{"compound": "Mn4Al3", "space_group": "#139", "method": "PET-OMat-S (machine-learned potential)", "lowest optical phonon frequency at Γ (imaginary shown as negative) [cm⁻¹]": 133.8}
{"compound": "Cs4HgP2", "space_group": "#166", "method": "vdW-DF-cx", "lowest optical phonon frequency at Γ (imaginary shown as negative) [cm⁻¹]": 34.29}
{"compound": "Cd3Al2S5Se", "space_group": "#146", "method": "SevenNet-l3i5 (machine-learned potential)", "lowest optical phonon frequency at Γ (imaginary shown as negative) [cm⁻¹]": 47.38}
{"compound": "Fe5Co2Ni5", "space_group": "#12", "method": "EAM (force field)", "lowest optical phonon frequency at Γ (imaginary shown as negative) [cm⁻¹]": 140.6}
{"compound": "Ge", "space_group": "Ia-3", "method": "r2SCAN meta-GGA", "lowest optical phonon frequency at Γ (imaginary shown as negative) [cm⁻¹]": 90.54}
{"compound": "LaCrO3", "space_group": "#74", "method": "DFT (PBEsol)", "lowest optical phonon frequency at Γ (imaginary shown as negative) [cm⁻¹]": 75.57}
{"compound": "Co2Fe5Pd3", "space_group": "#10", "method": "SevenNet-l3i5 (machine-learned potential)", "lowest optical phonon frequency at Γ (imaginary shown as negative) [cm⁻¹]": -25.66}
{"compound": "ZrTi2Mo", "space_group": "#123", "method": "PET-MAD-S 1.6 (machine-learned potential)", "lowest optical phonon frequency at Γ (imaginary shown as negative) [cm⁻¹]": 112.9}
{"compound": "TaCoNiPt", "space_group": "#216", "method": "PET-OMat-S (machine-learned potential)", "lowest optical phonon frequency at Γ (imaginary shown as negative) [cm⁻¹]": 124.0}
{"compound": "CF4", "space_group": "#15", "system": "pressurized to 4 GPa", "method": "PET-OMAD-S+D3(BJ) (machine-learned potential)", "lowest optical phonon frequency at Γ (imaginary shown as negative) [cm⁻¹]": 69.82}
{"compound": "Ta3Ni", "space_group": "#223", "method": "vdW-DF-cx", "lowest optical phonon frequency at Γ (imaginary shown as negative) [cm⁻¹]": 92.81}
{"compound": "ScNbRuIn", "space_group": "#99", "method": "BEEF-vdW", "lowest optical phonon frequency at Γ (imaginary shown as negative) [cm⁻¹]": 91.29}
{"compound": "Sc6Sb4SeS", "space_group": "#5", "method": "PET-MAD-S 1.6 (machine-learned potential)", "lowest optical phonon frequency at Γ (imaginary shown as negative) [cm⁻¹]": 70.10}
{"compound": "Li5CuO2Te", "space_group": "P4/mmm", "method": "MACE-MPA-0 (machine-learned potential)", "lowest optical phonon frequency at Γ (imaginary shown as negative) [cm⁻¹]": 108.3}
{"compound": "La2CoAuC", "space_group": "#123", "method": "DFT (PBEsol)", "lowest optical phonon frequency at Γ (imaginary shown as negative) [cm⁻¹]": -28.81}
{"compound": "Pd4Cu5", "space_group": "#139", "method": "MACE-MPA-0 (machine-learned potential)", "lowest optical phonon frequency at Γ (imaginary shown as negative) [cm⁻¹]": 93.53}
{"compound": "Ti6W5Ru", "space_group": "Immm", "method": "PET-OMat-S (machine-learned potential)", "lowest optical phonon frequency at Γ (imaginary shown as negative) [cm⁻¹]": 73.89}
{"compound": "NbIr2Al3", "space_group": "#123", "method": "PET-OMat-S (machine-learned potential)", "lowest optical phonon frequency at Γ (imaginary shown as negative) [cm⁻¹]": 85.10}
{"compound": "Cd2Hg2Te3S", "space_group": "#1", "method": "PET-OMAD-S (machine-learned potential)", "lowest optical phonon frequency at Γ (imaginary shown as negative) [cm⁻¹]": 19.45}
{"compound": "V3ZnN2", "space_group": "#194", "method": "PET-MAD-S 1.6 (machine-learned potential)", "lowest optical phonon frequency at Γ (imaginary shown as negative) [cm⁻¹]": 65.98}
{"compound": "C6H2F4O2", "space_group": "#14", "system": "(010)-plane biaxial strain: +3%, cell clamped out of plane", "method": "PET-MAD-S 1.6+D3(BJ) (machine-learned potential)", "lowest optical phonon frequency at Γ (imaginary shown as negative) [cm⁻¹]": 38.69}
{"compound": "Fe2PtCoNi4", "space_group": "#123", "method": "MACE-MPA-0 (machine-learned potential)", "lowest optical phonon frequency at Γ (imaginary shown as negative) [cm⁻¹]": 118.1}
{"compound": "Yb2CN2Cl2", "space_group": "C2/m", "method": "r2SCAN meta-GGA", "lowest optical phonon frequency at Γ (imaginary shown as negative) [cm⁻¹]": 78.15}
{"compound": "MnFe3PtNi3", "space_group": "#115", "method": "PET-OMat-S (machine-learned potential)", "lowest optical phonon frequency at Γ (imaginary shown as negative) [cm⁻¹]": 133.8}